Computed values

With r2SCAN meta-GGA, we obtain for orthorhombic SnLa3O [Imm2] a cell volume per atom of 28.3 Å^3/atom.
With r2SCAN meta-GGA, we obtain for rhombohedral Sn2AuSb [R-3m] (+3% biaxial strain in the (0001) plane) a cell volume per atom of 26.2 Å^3/atom.
With DFT-LDA, we obtain for BaAlGa2Si [I4mm] a cell volume per atom of 21.3 Å^3/atom.
Calculations on tetragonal NiZr4Si [I422] with MACE-MPA-0 (machine-learned potential) yield a cell volume per atom of 18.9 Å^3/atom.